Computed values

When monoclinic Ga2Zn2N2SO (Pm, No. 6) is calculated with PBEsol, the ΔHf is -0.71 eV per atom. We ran SCAN+rVV10 on the tetragonal Rh2CsAs2 (101) surface (I4/mmm, No. 139) (7.7 Å film) (remark: doubtful: it includes the strain energy of another functional's geometry) and found that its surface energy σ is 1.03 J/m^2. When V8Mo (I4/mmm) is calculated with PET-MAD-S 1.6 (machine-learned potential), the C44 is 27.39 GPa, the Hill-averaged Poisson ratio is 0.377, the polycrystalline longitudinal sound velocity is 5.298 km/s, the S-wave velocity of the polycrystalline material is 2.355 km/s and the elastic Debye temperature θD is 330.2 K. We ran EV93 on the tetragonal BiAu2Y2 (100) surface (P4/mbm, No. 127) (11.8 Å film) and found that its work function Φ is 3.15 eV. When the point defect V_{Ru}[0] in tetragonal Al4Co2CuRu (I4/mmm, No. 139) (32-atom cell) is calculated with PBEsol, the N(E) within ~0.4 eV of EF is 0.419 states/eV per atom. When monoclinic ordered Y3Mg1.5Zn0.5Ga (Cm, No. 8) is calculated with r²SCAN, the N(E) within ~0.4 eV of EF is 0.718 states/eV per atom, the polycrystalline shear modulus in the Voigt-Reuss-Hill approximation is 33.27 GPa, the Hill-averaged Young's modulus is 83.15 GPa, the Y3Zn2Ga–Y3Mg2Ga mixing energy (P-3m1 endmembers as reference) is -5.094 meV per atom, the Hill-averaged Poisson ratio is 0.250 and the polycrystalline longitudinal sound velocity is 4.692 km/s. We ran vdW-DF-cx on the point defect Cd_{Zn} in rhombohedral Mn3ZnO7 (R-3, No. 148) (1 in 4) (remark: not the ground state) and found that its computed max. energy gap near EF is 0.750 eV and its computed HOMO-LUMO energy gap ΔEHL is 0.750 eV. We ran HSE06 on the point defect Bi_{Mo} in cubic IrMo3 (Pm-3n, No. 223) (1 in 24) (remark: doubtful: it includes the strain energy of another functional's geometry) and found that its ΔE_sub is 2.11 eV. We ran r²SCAN on the point defect Si_{Ga} in theta-Ga2Cu (P4/mmm, No. 123) (25% Si) and found that its unit cell dimension a is 2.820 angstrom, its c lattice constant is 5.652 angstrom, its mean distance between the dopant and its 9 nearest neighbours is 2.630 angstrom and its lattice volume change on a per-atom basis is -1.293 %. When triclinic ordered Y2Mg3Si0.5Ge1.5 (P1, No. 1) is calculated with r²SCAN, the computed bandgap energy is 0.00 eV. When monoclinic ordered In0.75Ga0.25Se (Pm, No. 6) is calculated with r2SCAN+D3(BJ), the effective mass of electrons is 0.13 mₑ. We ran HSE06 on the B19 AuTi (100) surface (18.4 Å film) and found that its computed bandgap energy is 0.00 eV.